Calculated properties

Calculations on the C + Fe system (two neutral atoms in free space) (ΔE = E$_{pair}$ − ΣE_atom, lowest electronic state identified) with scalar-relativistic PBE0 (remark: not checked against measurements) yield an interatomic potential energy U(r) at r = 0.35 Å of 897.5 eV, an interatomic potential energy U(r) at r = 0.4 Å of 642.3 eV, an interatomic potential energy U(r) at r = 0.45 Å of 467.5 eV, an interatomic potential energy U(r) at r = 0.5 Å of 340.3 eV, an interatomic potential energy U(r) at r = 0.6 Å of 179.3 eV and an interatomic potential energy U(r) at r = 0.7 Å of 94.18 eV.
Calculations on an isolated pair of neutral Ca and Kr atoms (lowest electronic state found, relative to the separate atoms) with scalar-relativistic CCSD(T) (remark: not checked against measurements) yield an interatomic potential energy U(r) at r = 1.6 Å of 18.72 eV, an interatomic potential energy U(r) at r = 1.8 Å of 9.730 eV, an interatomic potential energy U(r) at r = 2 Å of 5.030 eV, an interatomic potential energy U(r) at r = 2.2 Å of 2.636 eV, an interatomic potential energy U(r) at r = 2.4 Å of 1.440 eV and an interatomic potential energy U(r) at r = 2.6 Å of 0.841 eV.
Calculations on the Tl + Pb system (two neutral atoms in free space) (ΔE = E$_{pair}$ − ΣE_atom, lowest electronic state identified) with scalar-relativistic ωB97M-V (remark: not checked against measurements) yield an interatomic potential energy U(r) at r = 1 Å of 430.5 eV and an interatomic potential energy U(r) at r = 1.1 Å of 277.0 eV.
With scalar-relativistic MP2, we obtain for the O + Nb system (two neutral atoms in free space) (ΔE = E$_{pair}$ − ΣE_atom, lowest electronic state identified) (remark: not checked against measurements) an interatomic potential energy U(r) at r = 0.7 Å of 215.4 eV, an interatomic potential energy U(r) at r = 0.8 Å of 118.6 eV, an interatomic potential energy U(r) at r = 0.9 Å of 64.30 eV, an interatomic potential energy U(r) at r = 1 Å of 33.75 eV, an interatomic potential energy U(r) at r = 1.1 Å of 16.03 eV and an interatomic potential energy U(r) at r = 1.2 Å of 5.361 eV.
With scalar-relativistic Hartree-Fock, we obtain for the Mg + Cs system (two neutral atoms in free space) (ΔE = E$_{pair}$ − ΣE_atom, lowest electronic state identified) (remark: not checked against measurements) an interatomic potential energy U(r) at r = 0.5 Å of 1253.4 eV, an interatomic potential energy U(r) at r = 0.6 Å of 751.5 eV, an interatomic potential energy U(r) at r = 0.7 Å of 465.7 eV, an interatomic potential energy U(r) at r = 0.8 Å of 291.4 eV, an interatomic potential energy U(r) at r = 0.9 Å of 188.8 eV and an interatomic potential energy U(r) at r = 1 Å of 128.3 eV.
With scalar-relativistic ωB97M-V, we obtain for an isolated pair of neutral Ti and Ta atoms (lowest electronic state found, relative to the separate atoms) (remark: not checked against measurements; lacks spin-orbit coupling, which matters here) an interatomic potential energy U(r) at r = 1.6 Å of 3.648 eV, an interatomic potential energy U(r) at r = 1.8 Å of -0.108 eV and an interatomic potential energy U(r) at r = 2 Å of -0.823 eV.
Calculations on the Mg + Mo system (two neutral atoms in free space) (ΔE = E$_{pair}$ − ΣE_atom, lowest electronic state identified) with scalar-relativistic CCSD(T) (remark: not checked against measurements) yield an interatomic potential energy U(r) at r = 0.25 Å of 5799.7 eV, an interatomic potential energy U(r) at r = 0.3 Å of 3776.8 eV, an interatomic potential energy U(r) at r = 0.35 Å of 2594.2 eV, an interatomic potential energy U(r) at r = 0.4 Å of 1863.3 eV, an interatomic potential energy U(r) at r = 0.45 Å of 1372.1 eV and an interatomic potential energy U(r) at r = 0.5 Å of 1007.7 eV.
Calculations on an isolated pair of neutral Li and V atoms (lowest electronic state found, relative to the separate atoms) with scalar-relativistic CCSD(T) (remark: not checked against measurements) yield an interatomic potential energy U(r) at r = 1.3 Å of 5.405 eV, an interatomic potential energy U(r) at r = 1.4 Å of 3.882 eV and an interatomic potential energy U(r) at r = 1.5 Å of 2.588 eV.
With scalar-relativistic LDA, we obtain for the Ge + As system (two neutral atoms in free space) (ΔE = E$_{pair}$ − ΣE_atom, lowest electronic state identified) (remark: not checked against measurements) an interatomic potential energy U(r) at r = 0.6 Å of 928.8 eV, an interatomic potential energy U(r) at r = 0.7 Å of 538.3 eV, an interatomic potential energy U(r) at r = 0.8 Å of 301.4 eV, an interatomic potential energy U(r) at r = 0.9 Å of 175.4 eV, an interatomic potential energy U(r) at r = 1 Å of 106.0 eV and an interatomic potential energy U(r) at r = 1.1 Å of 65.53 eV.
Calculations on an isolated pair of neutral Li and S atoms (lowest electronic state found, relative to the separate atoms) with scalar-relativistic CCSD(T) (remark: not checked against measurements) yield an interatomic potential energy U(r) at r = 0.7 Å of 55.98 eV, an interatomic potential energy U(r) at r = 0.8 Å of 36.26 eV, an interatomic potential energy U(r) at r = 0.9 Å of 24.80 eV, an interatomic potential energy U(r) at r = 1 Å of 17.23 eV, an interatomic potential energy U(r) at r = 1.1 Å of 11.55 eV and an interatomic potential energy U(r) at r = 1.2 Å of 7.231 eV.
Calculations on an isolated pair of neutral N and W atoms (lowest electronic state found, relative to the separate atoms) with scalar-relativistic LDA (remark: not checked against measurements) yield an interatomic potential energy U(r) at r = 0.2 Å of 8160.2 eV, an interatomic potential energy U(r) at r = 0.25 Å of 4978.9 eV, an interatomic potential energy U(r) at r = 0.3 Å of 3237.4 eV, an interatomic potential energy U(r) at r = 0.35 Å of 2170.4 eV, an interatomic potential energy U(r) at r = 0.4 Å of 1493.3 eV and an interatomic potential energy U(r) at r = 0.45 Å of 1056.8 eV.
With scalar-relativistic MP2, we obtain for the Al + Ru system (two neutral atoms in free space) (ΔE = E$_{pair}$ − ΣE_atom, lowest electronic state identified) (remark: not checked against measurements; less sure, as one determinant describes the pair poorly) an interatomic potential energy U(r) at r = 0.7 Å of 376.5 eV.
Calculations on the Rb + Zr system (two neutral atoms in free space) (ΔE = E$_{pair}$ − ΣE_atom, lowest electronic state identified) with scalar-relativistic MP2 (remark: not checked against measurements) yield an interatomic potential energy U(r) at r = 0.8 Å of 465.2 eV, an interatomic potential energy U(r) at r = 0.9 Å of 304.8 eV, an interatomic potential energy U(r) at r = 1 Å of 202.5 eV, an interatomic potential energy U(r) at r = 1.1 Å of 136.3 eV, an interatomic potential energy U(r) at r = 1.2 Å of 92.73 eV and an interatomic potential energy U(r) at r = 1.3 Å of 63.39 eV.
Calculations on an isolated pair of neutral K and Ru atoms (lowest electronic state found, relative to the separate atoms) with scalar-relativistic ωB97M-V (remark: not checked against measurements) yield an interatomic potential energy U(r) at r = 1.2 Å of 47.14 eV, an interatomic potential energy U(r) at r = 1.3 Å of 30.64 eV, an interatomic potential energy U(r) at r = 1.4 Å of 19.48 eV, an interatomic potential energy U(r) at r = 1.5 Å of 12.01 eV, an interatomic potential energy U(r) at r = 1.6 Å of 7.180 eV and an interatomic potential energy U(r) at r = 1.8 Å of 2.318 eV.
With scalar-relativistic LDA, we obtain for the Se + Pd system (two neutral atoms in free space) (ΔE = E$_{pair}$ − ΣE_atom, lowest electronic state identified) (remark: not checked against measurements; the basis may hold a barely bound electron too tightly) an interatomic potential energy U(r) at r = 0.35 Å of 6411.2 eV.
Calculations on an isolated pair of neutral O and Pt atoms (lowest electronic state found, relative to the separate atoms) with scalar-relativistic LDA (remark: not checked against measurements; lacks spin-orbit coupling, which matters here) yield an interatomic potential energy U(r) at r = 1.4 Å of -2.324 eV and an interatomic potential energy U(r) at r = 1.5 Å of -4.892 eV.
Calculations on the S + Cd system (two neutral atoms in free space) (ΔE = E$_{pair}$ − ΣE_atom, lowest electronic state identified) with scalar-relativistic PBE0 (remark: not checked against measurements) yield an interatomic potential energy U(r) at r = 0.25 Å of 8190.5 eV, an interatomic potential energy U(r) at r = 0.3 Å of 5457.3 eV, an interatomic potential energy U(r) at r = 0.35 Å of 3776.2 eV, an interatomic potential energy U(r) at r = 0.4 Å of 2643.2 eV, an interatomic potential energy U(r) at r = 0.45 Å of 1900.8 eV and an interatomic potential energy U(r) at r = 0.5 Å of 1404.1 eV.
With scalar-relativistic ωB97M-V, we obtain for the Mg + Nb system (two neutral atoms in free space) (ΔE = E$_{pair}$ − ΣE_atom, lowest electronic state identified) (remark: not checked against measurements) an interatomic potential energy U(r) at r = 1.8 Å of 4.841 eV, an interatomic potential energy U(r) at r = 2 Å of 2.153 eV, an interatomic potential energy U(r) at r = 2.2 Å of 0.787 eV, an interatomic potential energy U(r) at r = 2.4 Å of 0.145 eV and an interatomic potential energy U(r) at r = 2.6 Å of -0.213 eV.
With scalar-relativistic ωB97M-V, we obtain for the Ne + Se system (two neutral atoms in free space) (ΔE = E$_{pair}$ − ΣE_atom, lowest electronic state identified) (remark: not checked against measurements) an interatomic potential energy U(r) at r = 2.8 Å of 0.069 eV and an interatomic potential energy U(r) at r = 3 Å of 0.024 eV.
Calculations on the Cr + Y system (two neutral atoms in free space) (ΔE = E$_{pair}$ − ΣE_atom, lowest electronic state identified) with scalar-relativistic ωB97M-V (remark: not checked against measurements) yield an interatomic potential energy U(r) at r = 0.6 Å of 886.9 eV, an interatomic potential energy U(r) at r = 0.7 Å of 523.3 eV, an interatomic potential energy U(r) at r = 0.8 Å of 305.7 eV, an interatomic potential energy U(r) at r = 0.9 Å of 180.9 eV, an interatomic potential energy U(r) at r = 1 Å of 111.1 eV and an interatomic potential energy U(r) at r = 1.1 Å of 68.17 eV.
With scalar-relativistic ωB97M-V, we obtain for the Zn + Bi system (two neutral atoms in free space) (ΔE = E$_{pair}$ − ΣE_atom, lowest electronic state identified) (remark: not checked against measurements; lacks spin-orbit coupling, which matters here) an interatomic potential energy U(r) at r = 1.8 Å of 6.349 eV, an interatomic potential energy U(r) at r = 2 Å of 2.532 eV, an interatomic potential energy U(r) at r = 2.2 Å of 0.937 eV, an interatomic potential energy U(r) at r = 2.4 Å of 0.366 eV, an interatomic potential energy U(r) at r = 2.6 Å of -0.008 eV and an interatomic potential energy U(r) at r = 2.8 Å of -0.129 eV.
With scalar-relativistic PBE0, we obtain for the Ne + Ni system (two neutral atoms in free space) (ΔE = E$_{pair}$ − ΣE_atom, lowest electronic state identified) (remark: not checked against measurements) an interatomic potential energy U(r) at r = 0.45 Å of 744.6 eV, an interatomic potential energy U(r) at r = 0.5 Å of 535.8 eV, an interatomic potential energy U(r) at r = 0.6 Å of 297.4 eV, an interatomic potential energy U(r) at r = 0.7 Å of 177.3 eV, an interatomic potential energy U(r) at r = 0.8 Å of 109.4 eV and an interatomic potential energy U(r) at r = 0.9 Å of 67.31 eV.
With scalar-relativistic Hartree-Fock, we obtain for the Be + B system (two neutral atoms in free space) (ΔE = E$_{pair}$ − ΣE_atom, lowest electronic state identified) (remark: not checked against measurements) an interatomic potential energy U(r) at r = 0.25 Å of 387.2 eV, an interatomic potential energy U(r) at r = 0.3 Å of 264.0 eV, an interatomic potential energy U(r) at r = 0.35 Å of 185.6 eV, an interatomic potential energy U(r) at r = 0.4 Å of 134.3 eV, an interatomic potential energy U(r) at r = 0.45 Å of 100.1 eV and an interatomic potential energy U(r) at r = 0.5 Å of 76.69 eV.
Calculations on the Mg + La system (two neutral atoms in free space) (ΔE = E$_{pair}$ − ΣE_atom, lowest electronic state identified) with scalar-relativistic LDA (remark: not checked against measurements) yield an interatomic potential energy U(r) at r = 0.6 Å of 720.4 eV, an interatomic potential energy U(r) at r = 0.7 Å of 434.1 eV, an interatomic potential energy U(r) at r = 0.8 Å of 267.3 eV, an interatomic potential energy U(r) at r = 0.9 Å of 172.6 eV, an interatomic potential energy U(r) at r = 1 Å of 117.7 eV and an interatomic potential energy U(r) at r = 1.1 Å of 83.70 eV.